First-principles data

S_Al at the Σ5(210)[001] STGB in RuAl (CsCl structure), solute coverage of 0.84 nm⁻² / PBEsol + Landauer transport (remark: the same calculation in r2SCAN missed its lab check on pure metals' clean boundaries; may not be converged) / solute-induced increase in specific grain boundary resistance 0.23 fΩ m² / AR 1.93 fΩ m² / electron reflection coefficient R (mean) 72.1 % / areal Landauer conductance 0.3735 ×10¹⁵ S/m²